InScN2 (Cm), neutral N vacancy defect (Vac(N)) (site 3 of 6), supercell size: 36 atoms
functional: r2SCAN meta-GGA
net spin magnetisation per cell: 1 μ_B
maximum local spin moment: 0.073 μ_B

ZrSn2S6 (C2/m), sheet, 2 layers
functional: DFT-LDA
harmonic mean of the directional hole effective masses: 1.045 m0

Zr2GeSiO8 (I-4)
functional: PBE0@PBE
calculated energy gap: 6.96 eV

NbVN2 (P3m1), (11-20) surface, 9.3 Å film
functional: WC
average DOS within approximately ±0.2 eV of the Fermi level: 0.752 states/eV per atom

Fe2PtNi (Pmmm), (110) surface, 6.3 Å slab
functional: optB88-vdW
remark: doubtful: it includes the strain energy of another functional's geometry
surface formation energy: 2.29 J m-2

AgGaNBr (R3m), (11-20) surface, 8.3 Å slab
functional: HSE06 hybrid DFT
calculated energy gap: 1.68 eV

face-centered cubic aluminium, (001) surface, 22.1 Å slab
functional: EAM (force field)
surface formation energy: 1.00 J m-2
measured: Al (Fm-3m): mean surface energy = 1.14 J/m² (in ultra high vacuum or helium)

CdSbS2Br (C2/m), (010) surface, 3.9 Å film
functional: MACE-MPA-0+D3(BJ) (machine-learned potential)
surface formation energy: 0.32 J m-2

Ge2SbGaTe5 (P3m1), As substituting for Te (next to 3 Ga), 20% As
functional: rev-vdW-DF2
average DOS within approximately ±0.4 eV of the Fermi level: 0.396 states/eV per atom

TiMoSi2 (Imm2), (100) surface, 6.2 Å film
functional: DFT-LDA
electron work function: 4.05 eV

TaGe2 (tantalum digermanide) (P6222)
functional: rSCAN
average DOS within approximately ±0.4 eV of the Fermi level: 0.315 states/eV per atom

CdZnSeTe (R3m), (11-20) surface, 8.6 Å slab
functional: Stillinger-Weber (force field)
surface formation energy: 0.75 J m-2

CuInGe2O6 (R3)
functional: r2SCAN meta-GGA
heat of formation: -1.60 eV per atom

HfZrTi2O8 (I-4m2), (100) surface, 6.8 Å slab
functional: DFT (PBE)
surface formation energy: 0.65 J m-2

GaBi (P4/nmm), (001) surface, 18.8 Å film
functional: DFT (PBE)
electron work function: 4.30 eV

HfSiC2 (R3m), (11-20) surface, 9.9 Å slab
functional: DFT (PBEsol)
ionization potential (IP): 3.75 eV

ZrSnS4 (Imma), neutral antisite Sn on the S sublattice (Sn(S)) (next to 2 Sn and 1 Zr), 24-atom cell, μi = μi(pure element)
functional: r2SCAN meta-GGA
defect formation energy: 0.53 eV

InGa3As2Sb2 (Fmm2)
functional: r2SCAN meta-GGA
volume per atom: 27.1 Å³ per atom

In4Ga3AlN8 (Cm), Cd at the In position (Cd(In)) (site 2 of 4), site fraction 1/8
functional: PBEsol+D3(BJ)
calculated largest energy gap near the Fermi level: 0.639 eV
calculated gap between the highest occupied and lowest unoccupied levels: 0.000 eV

Cs2RbAgF6 (Fm-3m), neutral Ag vacancy, 40-atom cell
functional: DFT (PBEsol)
average displacement of first-nearest-neighbor atoms away from the defect site: 0.142 Å
greatest distance moved by any host atom: 0.495 Å

Pb3S2Se (P-3m1), (11-20) surface, 6.3 Å film
functional: LAK
electron work function: 4.29 eV

Ga3ScAl2N6 (P31m), (10-10) surface, 4.8 Å slab
functional: MACE-MPA-0+D3(BJ) (machine-learned potential)
surface formation energy: 2.23 J m-2

rock salt NaCl, neutral Cl vacancy defect (Vac(Cl)), supercell size: 32 atoms
functional: DFT (PBEsol)
average displacement of first-nearest-neighbor atoms away from the defect site: -0.004 Å
greatest distance moved by any host atom: 0.004 Å

rock-salt LiCl (Fm-3m), Se substituting for Cl, 1 in 27
functional: r2SCAN meta-GGA
net spin magnetisation per cell: 1 μ_B
maximum local spin moment: 0.460 μ_B